Calculated properties

* Sc₃PTe₂ in C2/m: r2SCAN plasma frequency 2.93 eV, Fermi velocity v_F (rms) 3.62 ×10⁵ m/s, ρλ 21.6 ×10⁻¹⁶ Ω m², lowest plasma frequency ω_p 2.07 eV, maximum Drude plasma frequency 3.35 eV, product of resistivity and electron mean free path along the most favourable axis 16.7 ×10⁻¹⁶ Ω m²